| Formula | Case | Functional | Remark | Net spin on all the As atoms [electrons] | Net spin on all the Ga atoms [electrons] | Net spin on all the Pt atoms [electrons] |
|---|---|---|---|---|---|---|
| GaAs | Pt-for-Ga substitution (Pt_Ga), net charge +1, S = 1 spin state, roughly Cs-symmetric | DD-PBE0 on HSE06 geometries | the ground state is unsure; sensitive to the k-mesh | 1.10 | 0.35 | 0.55 |